First-principles data

formula	space group	system	functional	result
La₂MgSnO₆	P2₁/c	-	an optimally tuned hybrid (PBE-based)	short-range HFX fraction α_SR (tuned) 24.8 %; spread of the WF selected for tuning 1.34 Å²
MnSbOF3	P-1	-	r2SCAN+rVV10	volume per atom 14.9 Å³ per atom
Ta₄PdSi	P4/mcc	no spin	r²SCAN	shear modulus 81 GPa; Young's modulus 217 GPa
Sr₅Mn₃As₂F₁₀	Cm	-	r2SCAN+U	theoretical density 4.48 g/cm3